First-principles data

## Ni-Pt-Ag compound NiPt₂Ag₅ [Cmmm]
r2SCAN results
electronic DOS in a window of about ±0.4 eV centered on the Fermi energy: 0.496 states/eV per atom
spin polarization near E_F: -42.40 %
arithmetic mean of the Voigt and Reuss shear moduli: 33.16 GPa
polycrystalline Young's modulus (Hill): 92.18 GPa
highest spin moment of any atom: 0.884 Bohr magnetons
Pt₃Ag₅–Ni₃Ag₅ mixing energy (Cmmm endmembers as reference): -41.11 meV per atom

## LaCoC [P21/c]
PBEsol results
electronic DOS in a window of about ±0.4 eV centered on the Fermi energy: 0.545 states/eV per atom
arithmetic mean of the Voigt and Reuss shear moduli: 44.99 GPa
polycrystalline Young's modulus (Hill): 120.9 GPa
Poisson's ratio ν_H in the Hill approximation: 0.344
longitudinal wave velocity of the polycrystalline aggregate: 4.955 km s⁻¹
transverse elastic wave velocity in the polycrystal: 2.417 km s⁻¹

## Ca₅Ge₃H [Fmmm], Si substituting for Ge (Si_Ge) (9-fold site), 1 in 12
vdW-DF2 results
electronic DOS in a window of about ±0.4 eV centered on the Fermi energy: 0.523 states/eV per atom

## Nb2C [P-3m1]
rev-vdW-DF2 results
electronic DOS in a window of about ±0.4 eV centered on the Fermi energy: 0.550 states/eV per atom

## ZrTiAs2Te2 [Imm2], neutral As-on-Ti antisite, 30-atom cell
r2SCAN results
electronic DOS in a window of about ±0.4 eV centered on the Fermi energy: 0.311 states/eV per atom

## CrNi3 [P4/mmm], Co substituting for Ni (next to 12 Ni), 1 in 27
r2SCAN results
remark: doubtful: the cell isn't fully relaxed
electronic DOS in a window of about ±0.4 eV centered on the Fermi energy: 1.063 states/eV per atom
spin polarization near E_F: -36.54 %
net spin magnetization integrated over the cell: 17.92 Bohr magnetons
highest spin moment of any atom: 2.574 Bohr magnetons

## Zr-Ni-Al compound Zr₂NiAl₈ [P4/mmm]
PBEsol results
electronic DOS in a window of about ±0.4 eV centered on the Fermi energy: 0.381 states/eV per atom

## La-Co-Sn-Bi compound La₄CoSnBi [P2₁/m], neutral Sn vacancy (V_Sn), 28-atom cell
HSE06 results
electronic DOS in a window of about ±0.4 eV centered on the Fermi energy: 0.574 states/eV per atom